Calculations on B2PN (Pmc21) with SevenNet-l3i5 (machine-learned potential) yield an alloy formation enthalpy from the P63mc parent compounds BN and BP of 454.1 meV atom⁻¹.

With PBE+D3(BJ), we obtain for B8P3N5 (Cm) (remark: doubtful: it includes the strain energy of another functional's geometry) an alloy formation enthalpy from the P63mc parent compounds BN and BP of 472.4 meV atom⁻¹.